When TiWCoCu (Pmmm) (uniaxial [001] strain of +1%) is calculated with r2SCAN meta-GGA (remark: without LO-TO splitting), the highest-frequency Γ mode without LO–TO splitting is 333 cm^-1. When CsRb2SbF6 (R3) is calculated with PBEsol+D3, the CBM effective mass is 2.48 m_0. When Si6CSn2Ge3 (C2) is calculated with DFT (PBEsol), the theoretical band gap is 0.00 eV. When W2GeSi3 (P4mm) is calculated with HSE06 hybrid DFT, the bulk modulus K is 229 GPa. We ran DFT-LDA on Ba2SnO4 (Pbam) (remark: doubtful: it includes the strain energy of another functional's geometry) and found that its formation energy is -2.63 eV/atom. We ran HSE06 hybrid DFT on MgZn3Se4 (R3m) and found that its lowest zone-center optical phonon frequency (negative if imaginary) is 40.78 cm^-1. When Nb3NiMo4 (P4/mmm) is calculated with PET-OMat-S (machine-learned potential) (remark: without LO-TO splitting), the highest-frequency Γ mode without LO–TO splitting is 243 cm^-1. When LaIr3Zn2 (P6/mmm) is calculated with SevenNet-0 (machine-learned potential), the modulus of rigidity (Hill average) is 35.75 GPa, the E_Hill is 99.32 GPa, the C11 is 174.3 GPa, the C12 is 115.2 GPa, the C13 is 125.9 GPa and the C33 is 314.0 GPa. We ran vdW-DF3-opt2 on PbSn2Te2Se (C2) (remark: doubtful: the gap is so narrow that the bands may be crossed or inverted) and found that its theoretical band gap is 0.12 eV. We ran r2SCAN+D3(BJ) on Ba2SrCaTe4 (I4/mmm) (remark: doubtful) and found that its CBM effective mass is 0.37 m_0. When HfSe2IBr (C2) is calculated with r2SCAN+D3(BJ)-ATM, the formation energy is -1.22 eV/atom. When MgSnBr6 (R-3) is calculated with HISS, the theoretical band gap is 2.64 eV. We ran HSE12s+SOC on Sb2AsS2 (C2/m) (under 2 GPa) and found that its theoretical band gap is 0.36 eV. We ran r2SCAN+SOC on Ag4Cu (I4/mmm) and found that its formation energy is 0.05 eV/atom. We ran GFN1-xTB (tight binding) on Al4NPAs2 (Amm2) (remark: without LO-TO splitting) and found that its highest-frequency Γ mode without LO–TO splitting is 469 cm^-1. When TaIrAu (Imm2) is calculated with DFT (PBEsol), the bulk modulus K is 258 GPa.